formula & symmetry & case & functional & remark & result \\
\hline
w-AlN & - & B-Mg pair (B$_{\mathrm{Al}}$–Mg$_{\mathrm{Al}}$), charge +1, spin 1, about Cs symmetry, nucleus: N with 3 Al at 1.89 to 1.92 Å, with the most spin & r2SCAN on HSE06 geometries & - & C$_Q$(¹⁴N) 5.51 MHz; net unpaired spin inside the atomic Voronoi polyhedron 0.790 electrons \\
BN & F-43m & Si on B's site next to a vacancy of N, charge -1, spin 1/2, about C1 symmetry, nucleus: N with 4 B at 1.55 to 1.58 Å, 1.55 Å from the atom with the most spin & DD-PBE0 on HSE06 geometries & the sign means little, as η is near 1 & C$_Q$(¹⁴N) -0.29 MHz \\